DFT results

## Cs₂Zn₃Zr₂S₈ in P-1
DFT-PBEsol results
lowest optical phonon frequency at Γ (imaginary shown as negative): 19.19 cm-1
mean high-frequency relative permittivity: 5.813
directionally averaged long-wavelength refractive index: 2.411

## Ga3AlPAs3 in R3m, -1.2% biaxial strain in the (11-20) plane
DFT-r2SCAN results
lowest optical phonon frequency at Γ (imaginary shown as negative): 53.13 cm-1

## Cu2CdSiS2Se2 in Fmm2
DFT-r2SCAN results
lowest optical phonon frequency at Γ (imaginary shown as negative): 51.23 cm-1

## Mg2NiCu3 in R-3m
optB88-vdW results
lowest optical phonon frequency at Γ (imaginary shown as negative): 99.08 cm-1

## CS₁₄ in R-3m, at 6 GPa
rVV10 results
lowest optical phonon frequency at Γ (imaginary shown as negative): 38.24 cm-1

## CaCu5-type SrPt₅, +1.2% biaxial strain in the (10-10) plane
DFT-HSE06 results
lowest optical phonon frequency at Γ (imaginary shown as negative): 59.05 cm-1

## Au7Cu in Fm-3m
DFT-PBEsol results
lowest optical phonon frequency at Γ (imaginary shown as negative): 40.32 cm-1
λ: 0.201
electronic mean free path at room temperature: 27.10 nm

## Hf₂ScN in P6₃/mmc, +1.2% uniaxial strain along [11-20]
PET-OMAD-S (machine-learned potential) results
lowest optical phonon frequency at Γ (imaginary shown as negative): 35.81 cm-1